Calculated properties

r2SCAN+D3(BJ)-ATM+SOC predicts that a nanosheet of Pt₂STe₃ (No. 12) (1-layer slab) (remark: doubtful: it includes the strain energy of another functional's geometry) has a formation enthalpy of -0.3 eV per atom.
r²SCAN predicts that the (010) surface plane of In₂PSb (No. 8) (t_film = 8.8 Å) has a surface formation energy of 0.5 J/m^2.
LDA gives the (100) surface plane of hafnium chromium silicide Hf₂CrSi₂ (No. 127) (t_film = 16.0 Å) a DOS near E_F (about ±0.2 eV) of 0.584 states/eV per atom, a spin polarization near the Fermi level of -17.07 % and a maximum spin magnetic moment on a single atom of 2.198 μB.
RS-DDH predicts that BNaO₄Ti (No. 82) has a calculated largest energy gap near the Fermi level of 7.283 eV and a calculated ε(lowest unoccupied) − ε(highest occupied) of 7.283 eV.
PBEsol+D3 predicts that a neutral Ga vacancy (site 5 of 5) in In2Ga5P2As5 (Cm) (42-atom cell, from the pure elements) (remark: doubtful: it includes the strain energy of another functional's geometry) has an E_f of 3.4 eV.
HSE06 predicts that the (112̄0) surface plane of potassium scandium selenide KScSe₂ (No. 166) (t_film = 3.9 Å) has a calculated band-gap energy of 3.4 eV.
SCAN+rVV10 predicts that Bi substituting for As in CuGa3As2Se2 (P-4m2) (1 in 8) (remark: doubtful: it includes the strain energy of another functional's geometry) has a substitution energy E_sub of 1.3 eV.
r²SCAN predicts that the (101) surface plane of Ca₄AuZn intermetallic (No. 123) (t_film = 10.5 Å) has a surface formation energy of 0.8 J/m^2.
mBEEF predicts that the (100) surface plane of potassium tin bromide K₂SnBr₄ (No. 12) (t_film = 12.4 Å) (remark: doubtful: it includes the strain energy of another functional's geometry) has a surface formation energy of 0.1 J/m^2.
LDA gives TaMo2WSe8 (Pmm2) a DOS near E_F (about ±0.4 eV) of 0.333 states/eV per atom.
r²SCAN predicts that As₂In₃P (No. 4) has an a-axis length of 4.262 angstrom, a unit cell dimension b of 7.001 angstrom and a lattice parameter c of 11.28 angstrom.
PBEsol predicts that AlGaIn₈P₆Sb₄ (No. 5) has a mixing energy relative to In₄AlP₃Sb₂ and In₄GaP₃Sb₂ in the Imm2 structure of 0.356 meV per atom.
PBEsol gives a neutral P antisite on the In site in Al₄InP₄Sb (No. 160) (40-atom simulation cell, with respect to the elemental phases) an E_f of 1.7 eV.
r²SCAN gives the (100) surface plane of C49 Si₂Zr (t_film = 9.2 Å) a workfunction of 4.4 eV. In experiments on Si2Zr (Cmcm), the work function is 4.1 eV.
r²SCAN gives Cu₂GeHgSTe₃ (No. 8) a V/N of 26 Å³ per atom.
HSE06 predicts that the (112̄0) surface plane of sodium zirconium sulfide NaZrS₂ (No. 166) (t_film = 9.1 Å) has a calculated band-gap energy of 0.0 eV.